Compound & Symmetry & Case & Theory & Result \\
\hline
Zn₃Hf₂ & - & film with its surfaces parallel to the (001) planes, ~8 Å thick, outermost Zn replaced by Hg & HISS & calculated energy gap 0.00 eV \\
Bi₂Sb₂SeSTe₄ & - & freestanding sheet & DFT (r2SCAN) & conduction band minimum below the vacuum level 4.38 eV \\
L12 CrPt3 & Pm-3m & (311) surface, 5.8 Å film & PET-OMat-S (machine-learned potential) & specific surface energy 2.10 J/m² \\
NiFe₃Mn & #107 & - & PBEsol+DMFT & long-time d-shell moment in the paramagnet (maximum over sites) 2.024 μB; max. instantaneous d moment 2.547 μB \\